Calculated properties

| crystal | symmetry | method | ΔE_f [eV per atom] |
|---|---|---|---|
| CsCl-type CsAu | Pm-3m | BEEF-vdW | -0.5 |